First-principles data

- cubic Li<sub>2</sub>O (Fm-3m), -1.2% biaxial strain parallel to (111): DFT (PBEsol) E<sub>strain</sub> 1.757 meV/atom, mean in-plane stress σ<sub>∥</sub> (positive = tensile) -2.347 GPa
- antifluorite Li<sub>2</sub>S, uniaxially strained by -2% along [111]: DFT (PBE) E<sub>strain</sub> 1.569 meV/atom, uniaxial stress (tension positive) -1.636 GPa
- low quartz (SiO<sub>2</sub>), uniaxially strained by +2.4% along [0001]: non-SCC DFTB (tight binding) E<sub>strain</sub> 1.440 meV/atom, uniaxial stress (tension positive) 1.579 GPa
- δ-AuSn (P63/mmc), +1.6% biaxial strain in the (11-20) plane, other dimensions held: DFT (r2SCAN) (remark: doubtful) E<sub>strain</sub> 6.713 meV/atom
- β-Mg<sub>2</sub>Si, (001) plane strained biaxially by -2.25%, remaining dimensions unchanged: DFT (PBEsol) E<sub>strain</sub> 10.06 meV/atom, mean in-plane stress σ<sub>∥</sub> (positive = tensile) -3.566 GPa
- cubic V (Im-3m), (110) plane strained biaxially by +1.5%, remaining dimensions unchanged: MEAM (force field) E<sub>strain</sub> 6.521 meV/atom, mean in-plane stress σ<sub>∥</sub> (positive = tensile) 4.839 GPa
- fluorite-type AuIn<sub>2</sub>, +3% biaxial strain parallel to (111): PET-MAD-S 1.6 (machine-learned potential) E<sub>strain</sub> 9.647 meV/atom, mean in-plane stress σ<sub>∥</sub> (positive = tensile) 2.173 GPa
- galena (PbS) (Fm-3m), +2% biaxial strain parallel to (001): DFT (r2SCAN) E<sub>strain</sub> 9.103 meV/atom, mean in-plane stress σ<sub>∥</sub> (positive = tensile) 2.651 GPa
- rhombohedral Ba<sub>2</sub>NH (R-3m), +0.5% biaxial strain parallel to (0001): RPBE E<sub>strain</sub> 0.339 meV/atom, mean in-plane stress σ<sub>∥</sub> (positive = tensile) 0.416 GPa
- GaP, (001) plane strained biaxially by +1.6%, remaining dimensions unchanged: GFN1-xTB (tight binding) E<sub>strain</sub> 5.385 meV/atom, mean in-plane stress σ<sub>∥</sub> (positive = tensile) 2.304 GPa
- rock-salt CaTe, (111) plane strained biaxially by -3%, remaining dimensions unchanged: vdW-DF E<sub>strain</sub> 16.98 meV/atom, mean in-plane stress σ<sub>∥</sub> (positive = tensile) -2.945 GPa
- cubic HfPtSi (F-43m), -0.75% biaxial strain parallel to (111): RPBE E<sub>strain</sub> 1.937 meV/atom, mean in-plane stress σ<sub>∥</sub> (positive = tensile) -2.131 GPa